First-principles data

crystal & space group & theory & K$_0$ [GPa] \\
\hline
orthorhombic Ga$_6$PAs$_5$ & C222, no. 21 & PET-OMAD-S (machine-learned potential) & 66 \\
rhombohedral NaGeP & R3m, no. 160 & PET-OMat-S (machine-learned potential) & 38 \\
monoclinic Cu$_2$InGaO$_4$ & P2/m, no. 10 & PBEsol & 149 \\
rhombohedral Te$_2$P$_2$Se & R-3m, no. 166 & MACE-MPA-0+D3(BJ) (machine-learned potential) & 38 \\